Simulation summary

* Mo diffusion along the Ru(0001)/Ti-terminated TiN(111) coincidence interface, matched at 16:13 surface cells, rotated by 13.9°, TiN strained by 0.3% and 0.3%: RPBE (remark: the same calculation in r2SCAN missed its lab check; an idealized interface) E$_{m}$ of the substitutional Mo–Ru vacancy pair along [2$\bar{1}$$\bar{1}$0] 2.38 eV, E$_{m}$ of the substitutional Mo–Ru vacancy pair along [01$\bar{1}$0] 2.38 eV